Computed values

Formula  Symmetry  Theory  Modulus of rigidity [GPa]  Young's modulus E [GPa]
Cd8Zn3RhTe12  P1  r²SCAN+rVV10  16  44
NiGa7Si8O28  P1  DFT-r2SCAN  70  177
BaBiO(BO3)  Pnma  DFT-r2SCAN  31  77
CaNi4Zn  P-6m2  r²SCAN+rVV10  65  167
HoCuAl  P-62m  DFT-r2SCAN  46  118
Ba3CaP2Br2  Cm  DFT-r2SCAN  15  39
Nb2Mn3Co  P63/mmc  DFT-r2SCAN  95  235
Sr3In2P4  Pnnm  r²SCAN+rVV10  32  79
Sc3AsTe3  I4132  DFT-r2SCAN  36  86
SrCu2Ga  R-3m  DFT-r2SCAN  28  74
C15 Laves phase BaPt2  -  r²SCAN+rVV10  46  122
Cu2Ga2TeSe3  C2  DFT-r2SCAN  31  80
orthorhombic Ni2Ge  -  DFT (LDA)  50  140
Li2MnTeO6  R3  r²SCAN+U  118  283
GaAlN2  Pmc21  DFT-r2SCAN  122  306
NaBaGe  Cmcm  DFT (LDA)  14  34